Computed values

We ran r²SCAN with HSE06 band edges on N on O's site in In3GaO6 in Ia-3 and found that its zero phonon line (hole capture at charge -1) is 2.02 eV, its relaxation energy (hole capture at charge -1) is 0.77 eV, its mean phonon energy (hole capture at charge -1) is 47 meV, its lower bound on the Huang Rhys factor (hole capture at charge -1) is 16.3, its classical barrier to nonradiative capture (hole capture at charge -1) is 0.50 eV and its emission peak if radiative (hole capture at charge -1) is 1.25 eV.
When Va_{Ag} in ordered AgSn₀.₅Ge₀.₅S₂ in Pmn2₁ (under the most favorable growth conditions for the defect) is calculated with r²SCAN with HSE06 band edges, the formation energy with Fermi level in mid gap is 0.16 eV.
We ran r²SCAN+rVV10 on a (010) slab of Ca₄BiNTe in Cmcm (2 Ca termination above BiTe) and found that its outer atoms move out from slab middle (Ca) is -0.07 Å.
When Li on Hg's site in MgHgZn2S4 in I-42m (in the growth that favours it most) is calculated with r²SCAN with HSE06 band edges (remark: further charges may be stable), the formation energy with Fermi level at valence band top (charge +1) is 1.31 eV, the formation energy with Fermi level at valence band top (charge 0) is 1.07 eV and the formation energy with Fermi level at valence band top (charge -1) is 1.46 eV.